MgO, Nb<sub>Mg</sub> defect, spin magnetic moments of 2 and 3 μB in charge states +1 and 0, respectively by HISS (remark: such values missed their lab check) => vertical optical emission energy, conduction band to defect, charge +1 before capture 1.18 eV, E<sub>opt</sub> (vertical), electron photoionization to the conduction band from charge 0 3.80 eV, vertical emission energy for recombination of a valence band hole with the defect in charge state 0 4.01 eV, vertical photoionization energy for hole emission from charge state +1 6.63 eV
OH-terminated α-cristobalite SiO<sub>2</sub>(101) with 4.9 OH nm⁻² as single silanols, reaction O-SiH3* + MeNH2 → O-SiH2(NHMe)* + H2 (co-reactant's ligand exchange; following O-H* + SiH3(NiPr2) → O-SiH3* + HNiPr2; the grafted Si is bonded to one O of the surface), calculated in a cell of 1.63 square nanometers by HSE06-D3(BJ)//r2SCAN+rVV10 with a CCSD(T) cluster correction (remark: not checked against measurements) => adsorption energy E<sub>ads</sub> of the reactant (negative = exothermic) -0.88 eV, E(separated products) − E(separated reactants) -0.81 eV, reaction energy ΔE from non-interacting reactants to adsorbed products, desorption not included -0.87 eV, gaseous product desorption energy 0.06 eV
S vacancy with added N near the interface of amorphous SiO<sub>2</sub> on monolayer MoS<sub>2</sub>, at a depth of 1.5 Å in single-layer MoS<sub>2</sub> from interface 1 by HISS (remark: one site in one model; a broken-symmetry spin state; not checked against measurements) => N binding energy at fixed charge state q = -1 (free-atom reference, positive = bound) 5.79 eV
Ir(Me-amd)(CO)2 adsorbed on Ir(111) precovered with 1.9 Me-amd per nm², 1.61 nm² cell, Me-amd: N,N'-dimethylacetamidinate by r2SCAN+rVV10//rev-vdW-DF2 (remark: the same calculation in rev-vdW-DF2 missed its lab check on clean surfaces) => chemisorption or physisorption energy (negative if bound) -3.77 eV, ΔΔE_ads vs. clean surface (positive = weaker binding) 0.19 eV
amorphous HfO<sub>2</sub> surface at a coverage of 6.7 F atoms per nm², surface Hf atom (bonded to 5 O and F, and to Cl of the adsorbate; 3.4 Å below the adsorbate-free surface's top heavy atom) beside intact adsorbed SiMe3Cl, θ = 0.84 nm⁻² by PBEsol ΔSCF on r2SCAN+rVV10 geometries (remark: its lab check passed, but had no case like this; one small patch, and a learned potential made the glass; the surface is metastable, as it has a lower form; less sure for a transition metal in a compound) => Hf 4f7/2 CLS relative to the substrate component 0.64 eV
polar orthorhombic ZrO<sub>2</sub> (space group 29) with cation-site Nd at 6.25% and compensating O vacancies on 1.56% of the O sublattice, (111) film, -2% biaxial strain, Zr<sub>30</sub>Nd<sub>2</sub>O<sub>63</sub> SQS cell, homogeneous polarization switching via Pbcm with O crossing the cation planes by HSE06 on r2SCAN+rVV10 geometries (remark: not checked against measurements) => ferroelectric switching barrier 146.5 meV per formula unit
GaN, Ca<sub>Ga</sub>-B<sub>Ga</sub> complex, spin magnetic moments of 1 and 0 μB in charge states 0 and -1, respectively by HISS (remark: such values missed their lab check) => vertical optical emission energy, conduction band to defect, charge 0 before capture 1.70 eV, E<sub>opt</sub> (vertical), electron photoionization to the conduction band from charge -1 3.34 eV, vertical emission energy for recombination of a valence band hole with the defect in charge state -1 0.72 eV, vertical photoionization energy for hole emission from charge state 0 2.36 eV
ordered AlSb<sub>0.75</sub>As<sub>0.25</sub> [P-43m], H<sub>As</sub> defect, alloy with an ordered atomic arrangement by DD-RSH-CAM => shortest H–Al bond length, q = +2 1.62 angstrom, off-center distance of the H dopant, charge state +2 0.87 angstrom, shortest H–Al bond length, q = 0 1.85 angstrom, off-center distance of the H dopant, charge state 0 1.40 angstrom, shortest H–Al bond length, q = -1 1.65 angstrom, off-center distance of the H dopant, charge state -1 1.28 angstrom